First-principles data

PdAuIn2 (space group No. 164) | LAK | E_f -0.37 eV per atom